Simulation summary

gas-phase ligand exchange NbH3Cp2 + AlCl3 → NbH3CpCl + AlCpCl2 by PW6B95-D3(BJ)//ωB97X-D3(BJ) (remark: not checked against measurements) -> reaction enthalpy ΔH_r (298 K) 129.6 kJ mol⁻¹
aqueous cleavage of the Si-O bond of Si(OH)3-OAl(OH)3⁻ (a cluster model of a silicate of Al) by acid hydrolysis with H3O⁺, with 3 extra explicit water molecules and 1 M etchant, via an associative route other than the lowest route identified by PBE0-D3(BJ)/SMD//B3LYP-D4 (remark: this method missed its lab check; the metal has fewer neighbors than in many solids, so may react far more easily than its film; the metal may hold too few waters; forms with a further bridge, which can be much lower, were left out) -> Gibbs free energy barrier at 25 °C (largest rise from the reactants or any preceding minimum) 85.8 kJ mol⁻¹